Simulation summary

In2ScAlN4 [R3m], +0.5% biaxial strain in the (0001) plane | GGA-PBEsol | a: 3.179 Å | c-axis lattice parameter: 30.85 Å | crystal density: 6.598 g/cm^3 | average nearest-neighbour interatomic distance: 2.216 Å | shortest center-to-vertex distance in the Al coordination polyhedron: 2.132 Å | maximum first-shell bond length around aluminum: 2.153 Å
Ta2Se5 [Cmmm], at 2 GPa | GGA-PBE | a: 5.125 Å | unit-cell parameter b: 15.28 Å | c-axis lattice parameter: 4.975 Å | crystal density: 6.453 g/cm^3 | average nearest-neighbour interatomic distance: 2.499 Å | shortest center-to-vertex distance in the Ta coordination polyhedron: 2.463 Å
PtTe2, sheet | GGA-PBEsol | a: 3.962 Å | average nearest-neighbour interatomic distance: 2.669 Å | vertical height h between the lowest and highest atoms: 2.751 Å
NbV$_{3}$O$_{8}$ [Cm] | GGA-PBEsol | a: 12.03 Å | unit-cell parameter b: 3.775 Å | c-axis lattice parameter: 6.470 Å | crystal density: 4.408 g/cm^3 | average nearest-neighbour interatomic distance: 1.844 Å | angle between the a and c axes of the conventional cell: 106.6 degrees